Computed values

At the r²SCAN+rVV10 level, magnesium molybdate (R-3) shows a shear modulus of 33 GPa and a Young's modulus of 80 GPa.